the aqueous cleavage of the Si-N bond of Si(NH2)3-NHSiH3 (a cluster model of silicon nitride) by H2SO4, 3 further explicit waters, etchant at 1 mol/L, its parts already together, associative path by ωB97M-V/SMD//B3LYP-D4 (remark: this method missed its lab check) -> electronic energy of the sixth intermediate relative to the separated reactants (adduct) -184.9 kJ/mol, electronic energy of the seventh transition state relative to the separated reactants (Si-N breaks) -158.2 kJ/mol, electronic energy of the exit-channel complex relative to the separated-reactant asymptote -199.0 kJ mol⁻¹